DFT results

Crystal, Symmetry, System, observed, Functional, Remark, Result
BiTeI, P3m1, "sheet, 2 layers", -, LDA, -, m_e* 0.27 m_e
Ga3AlSbAs3, "R3m, no. 160", -, -, MACE-MPA-0+D3(BJ) (machine-learned potential), -, G_H 30.56 GPa; Young's modulus E in the Hill approximation 79.55 GPa; highest Gamma-point phonon wavenumber of the calculated cell 331.7 cm⁻¹; mixing energy relative to Al4SbAs3 and Ga4SbAs3 in the P-43m structure -2.156 meV per atom; Voigt-Reuss-Hill Poisson ratio ν_VRH 0.301; empirically predicted hardness H_V 4.615 GPa
GaIn2P3, "I-4m2, no. 119", "Cd atom occupying a Ga lattice site (Cd_Ga), (001) biaxial strain ε_∥ = -1% (ordered-cell indexing), 1 of 5 sublattice sites", -, GGA-PBEsol, -, lattice constant a 4.005 Å; c lattice constant 17.54 Å; average distance from the dopant site to its 4 nearest neighbors 2.530 Å; relative change in volume per atom 0.559 %
Al2AsSb, "R3m, no. 160", "neutral Li at an interstitial site (Li_i), vs. pure elements, 28 atoms/cell", -, LDA, doubtful: it includes the strain energy of another functional's geometry, formation energy E_f 0.1 eV
GaAl4P2Sb3, R3m, "(11-20) surface, 8.3 Å film", -, GGA-PBEsol, -, ionization potential 5.0 eV
TiZrPb2O6, "I4/m, no. 87", -, -, MACE-MPA-0 (machine-learned potential), -, ΔE_f -2.5 eV per atom
MoSi2, -, "(100) film, thickness of about 8 Å, with substitution of the outermost Mo by W", -, GGA-PBEsol, -, average nearest-neighbor distance 2.551 Å; separation of the outermost nuclei along the surface normal 6.287 Å; minimum distance d_min from a substitution site to any atom in the rest of the slab 2.521 Å
GeSi11, "C2, no. 5", "neutral Li at an interstitial site (Li_i), 36-atom simulation cell", -, GGA-PBE, -, calculated max. energy gap near E_F 0.590 eV; calculated electronic gap between occupied and empty levels 0.000 eV
NiCuSe2S2, P2/m, "(110) surface, 8.7 Å film", -, GGA-PBEsol, -, average nearest-neighbor distance 2.266 Å; geometric slab thickness excluding atomic radii 7.156 Å; shortest interatomic distance 2.116 Å
zinc-blende ZnO(110) surface, -, 4.9 Å slab, "bulk ZnO (zinc blende, F-43m): band gap = 3.27 eV", HSE06@PBE, -, calculated bandgap energy 3.1 eV
Hf4C3N, "Pm-3m, no. 221", "Se atom occupying a C lattice site (Se_C), 1 out of 12", -, GGA-PBEsol, -, density of states within about 0.4 eV of the Fermi energy 0.192 states/eV per atom
zinc-blende GaN, -, "neutral N vacancy (V_N), supercell of 32 atoms, under nitrogen-rich conditions", -, GGA-PBEsol, -, formation energy E_f 3.9 eV
Y2Re2AlSb, Amm2, -, -, GGA-PBE, -, density of states within about 0.2 eV of the Fermi energy 0.685 states/eV per atom
Mo2Hf2C3, "R3m, no. 160", -, -, GGA-PBEsol, -, density of states within about 0.4 eV of the Fermi energy 0.444 states/eV per atom
Zn3MgO4, "Pm, no. 6", "Al atom occupying a Zn lattice site (Al_Zn) (site 2 of 3), doped with 16.7% aluminum", -, GGA-PBEsol, -, lattice constant a 5.204 Å; unit-cell edge length b 3.251 Å; c lattice constant 5.609 Å; average distance from the dopant site to its 4 nearest neighbors 1.811 Å; relative change in volume per atom 0.024 %
Ti3NbO8, "Cmmm, no. 65", -, -, LAK, doubtful: it includes the strain energy of another functional's geometry, ΔE_f -3.2 eV per atom
In3P2As(100) surface, "I4/mmm, no. 139", 3.9 Å slab, -, r²SCAN, -, surface formation energy 0.5 J m-2
TaTe2, "P6_3/mmc, no. 194", "sheet, 2-layer stack", -, PBE+D3(BJ), -, density of states within about 0.2 eV of the Fermi energy 0.716 states/eV per atom
B20 NiSi(001) surface, "P2_13, no. 198", 11.3 Å slab, NiSi (Pnma): work function = 4.84 eV (approximate value), GGA-PBEsol, -, WF 4.9 eV
NiPtSi, P31m, "In substituting for Si (next to 6 Ni and 3 Pt), 1 in 9", -, r2SCAN+rVV10, doubtful: it includes the strain energy of another functional's geometry, substitutional energy 1.1 eV
Zn2Mg3O5, "C2/m, no. 12", -, -, HSE06+D4, -, calculated minimum direct band gap 5.212 eV
InAl4GaN6, Cm, -, -, GGA-PBE, -, density ρ 4.476 g/cm³; average nearest-neighbor distance 1.923 Å; lattice constant a 11.84 Å; unit-cell edge length b 3.206 Å; c lattice constant 7.613 Å; β (conventional cell) 104.8 deg
graphite (C), "P6_3/mmc, no. 194", "sheet, 3-layer stack", -, rVV10, -, cleavage energy 0.5 J m-2
Hf3ZrN4, Pm-3m, "S substituting for N (next to 4 Hf and 2 Zr), 1 in 16", -, r²SCAN, -, density of states within about 0.4 eV of the Fermi energy 0.299 states/eV per atom
WSeS, "P-3m1, no. 164", "sheet, 3-layer stack", -, LAK, doubtful, EA 3.5 eV
Fe, "Fm-3m, no. 225", "substitutional Ni atom (Ni_Fe), 1 out of 27", -, MACE-MPA-0 (machine-learned potential), -, substitutional energy 0.1 eV
Zr2Pt2GeSi, R3m, -, -, PET-OMat-S+D3(BJ) (machine-learned potential), -, cell volume per atom 19 Å3/atom
TiZrSeTe3, "Pm, no. 6", -, -, LDA, doubtful: it includes the strain energy of another functional's geometry, ΔE_f -0.9 eV per atom
TiSiC2, P3m1, "Nb substituting for Ti (site 2 of 3), 1 in 9", -, LDA, doubtful: it includes the strain energy of another functional's geometry, substitutional energy 1.1 eV
InAgAu3, "P3m1, no. 156", "Cd atom occupying an In lattice site (Cd_In), 1 out of 6", -, LAK, doubtful: it includes the strain energy of another functional's geometry, substitutional energy 0.1 eV
B3 AlP(110) surface, -, 11.6 Å slab, -, GGA-PBE, -, surface formation energy 0.9 J m-2
B2NP(11-20) surface, "R3m, no. 160", 5.8 Å slab, -, GGA-PBEsol, -, surface formation energy 0.2 J m-2